Calculated properties

Co4Fe4PdPt3Ni4 (C2/m, #12) by PBEsol → mean distance from Pd to its 12 nearest neighbours 2.568 Å, mean distance from Pt to its 12 nearest neighbours 2.570 Å
Mg2Sc2Ag3 (R-3m, #166) by PBEsol (remark: without LO-TO splitting) → top optical phonon 273 cm⁻¹
MnPdTe4 (C2/m, #12) by PBEsol → density of states within about 0.2 eV of the Fermi level 0.569 states/eV per atom, spin polarisation near the Fermi level -20.28 %, shear modulus (Hill average) 24.15 GPa, Young's modulus (Hill average) 62.65 GPa, largest spin moment on one atom 2.772 μB, Poisson's ratio (Hill average) 0.297
VMo6 (R-3m), neutral V-on-Mo antisite (next to 8 Mo), 28-atom cell by r2SCAN → mean outward shift of the defect site's first shell of neighbours -0.011 Å, largest shift of a host atom 0.016 Å
BeZn2Te3 (Imm2, #44), (100) facet, 6.3-Å-thick slab by PBEsol → electron affinity 3.92 eV
Ba2SiSSe3 (P21/m, #11) by SevenNet-l3i5 (machine-learned potential) → energy of formation -1.51 eV per atom
Ni3ZnN (Pm-3m), O substituting for N, 1 in 8 by PBEsol → substitution energy -0.44 eV
SnHfSi2O7 (C2, #5) by HSE06 → computed widest gap near the Fermi level 4.138 eV, computed gap between filled and empty levels 4.138 eV